Computed values

According to HSE06, SnCSi$_{14}$ in P-42m has a calculated band gap of 0.67 eV. At the PBE level, La2MgIn9 in P-3m1 (+3% biaxial strain in the (0001) plane, other dimensions held) shows a calculated band gap of 0.00 eV.